Task: estimate the PBEsol on r2SCAN geometries result for Se_Cu at the unstable stacking fault along the 1/6[11-2] slip path on (111) in copper (Fm-3m) (remark: not checked against measurements).
Answer: segregation energy at the site closest to the fault plane (negative = bound) -0.182 eV

Task: estimate the HSE06 result for magnesium at the silicon position (Mg_Si) in 4H-silicon carbide (P6_3mc) (4H polytype, quasicubic silicon site, -2 charge state).
Answer: minimum principal value of the onsite force-constant tensor Φ_ii of the magnesium atom 13.5 eV/Å², on-site force constant of Mg along the intermediate principal axis 15.2 eV/Å² and maximum principal value of the onsite force-constant tensor Φ_ii of the magnesium atom 15.2 eV/Å²

Q: What does harmonic transition-state theory on r2SCAN+rVV10//rev-vdW-DF2 give for the reaction TiCpCl3* + H* → TiCpCl2* + HCl* on Si-terminated C49-TiSi2(021) (axes a < c < b) (remark: the same calculation in rev-vdW-DF2 missed its lab check on barriers; only an estimate, as no saddle converged)?
A: The log10 of the forward rate constant in s⁻¹ at 200 °C, per site at unit coverages is -0.1, the log10 of the forward rate constant in s⁻¹ at 300 °C, per site at unit coverages is 2.2 and the log10 of the forward rate constant in s⁻¹ at 400 °C, per site at unit coverages is 3.8.

Q: What does RPBE-D3//r2SCAN+rVV10 give for SiHCl3 on the pristine bixbyite Y2O3 (111) surface (associative (non-dissociative) adsorption at 0.52 nm⁻²) (remark: not checked against measurements; at best metastable, as a reacted form is lower in r2SCAN+rVV10)?
A: The adsorption energy (negative if bound) is -1.30 eV.